{"formula": "gas-phase dissociative ionization e⁻ + NbEtF4 → NbF4⁺ + C2H5 + 2 e⁻", "xc": "B2GP-PLYP-D3(BJ)//ωB97X-D3(BJ)", "remark": "not checked against measurements", "0 K thermochemical threshold energy [eV]": 10.40}
{"formula": "dissociative electron attachment to gas-phase PO(OH)₂ forming OH⁻ and PO(OH)", "xc": "PBE0-D3(BJ)//ωB97X-D3(BJ)", "remark": "not checked against measurements", "0 K thermochemical threshold energy [eV]": 0.92}